Computed values

formula	symmetry	case	functional	remark	result	measured
trigonal LiS2Sc	P3m1	ε_biax = +2% in the (0001) plane	SevenNet-0+D3(BJ) (machine-learned potential)	-	strain energy 2.770 meV atom⁻¹; avg. in-plane stress (+ = tension) 1.092 GPa	-
Pb2SnHfO6	R3m	-1.5% uniaxial strain along [11-20]	PBE	-	average electron effective mass 0.36 m₀	-
orthorhombic AlCoIrTi	Pmmm	under biaxial strain of +2% in the (010) plane, other dimensions fixed	PBE	doubtful	strain energy 14.24 meV atom⁻¹	-
orthorhombic Ag2Al2Cu	Immm	under biaxial strain of +1% in the (001) plane, other dimensions fixed	PBE	-	average nearest-neighbor distance ⟨dNN⟩ 2.679 angstrom; shortest Al–X distance (X in the first shell) 2.619 angstrom; d_max from Al to its first coordination shell 3.011 angstrom	-
NaInS2	I-42d	-	HSE06@PBE	-	theoretical energy gap 2.98 eV	NaInS2 (R-3m): band gap = 2.3 eV
Zr2PtNiSi4	Pm	+2% biaxial strain in the (001) plane, other dimensions held	LDA	-	near-Fermi-level density of states (DOS, window half-width ≈ 0.2 eV) 0.320 states/eV per atom	-
monoclinic S5TaV	Pm	-	PBEsol	-	formation energy -0.55 eV/atom	-
trigonal C2NTaZr2	P3m1	-	PBE	-	near-Fermi-level density of states (DOS, window half-width ≈ 0.2 eV) 0.299 states/eV per atom	-